Computed values

Zn4Mg3S5Se2 (No. 160), Mg_i (q = 0), supercell of 42 atoms
functional: hybrid DFT (HSE06)
theoretical largest energy gap near the Fermi level: 1.810 eV
theoretical energy separation between the highest filled and lowest empty states: 1.810 eV

CrYO4F (No. 12)
functional: hybrid DFT (HSE06)
theoretical largest energy gap near the Fermi level: 3.926 eV
theoretical energy separation between the highest filled and lowest empty states: 3.926 eV

In2Sc2Y3N7 (No. 44)
functional: BLYP
theoretical largest energy gap near the Fermi level: 0.866 eV
theoretical energy separation between the highest filled and lowest empty states: 0.866 eV

SnIn4O8 (No. 12)
functional: hybrid DFT (HSE06)
theoretical largest energy gap near the Fermi level: 2.716 eV
theoretical energy separation between the highest filled and lowest empty states: 2.716 eV

CdCN2 (R-3m), As substituting for N, 1 in 16
functional: SG4
theoretical largest energy gap near the Fermi level: 1.556 eV
theoretical energy separation between the highest filled and lowest empty states: 1.556 eV

rhombohedral BiFeO3 (R3c), Be substituting for Fe, 1 in 8
functional: hybrid DFT (HSE06)
theoretical largest energy gap near the Fermi level: 2.910 eV
theoretical energy separation between the highest filled and lowest empty states: 0.000 eV
total spin moment m_s of the cell: 4 μB
maximum spin magnetic moment on a single atom: 4.118 μB

NbCs2SeCl5 (No. 107), Br_Se, substitution level 1/4
functional: hybrid DFT (HSE06)
remark: doubtful
theoretical largest energy gap near the Fermi level: 1.520 eV

PtZrHfSe6 (No. 8)
functional: DD-r2SCANH
theoretical largest energy gap near the Fermi level: 1.245 eV
theoretical energy separation between the highest filled and lowest empty states: 1.245 eV